{"formula": "SnTiSe₄", "sg": "No. 12", "case": "+2.4% biaxial strain in the (100) plane", "xc": "LDA", "calculated VBM–CBM gap [eV]": 0.00}
{"formula": "LiHg2BSe4", "sg": "I-4", "case": "+1.5% biaxial strain in the (001) plane", "xc": "optB88-vdW", "calculated VBM–CBM gap [eV]": 0.51}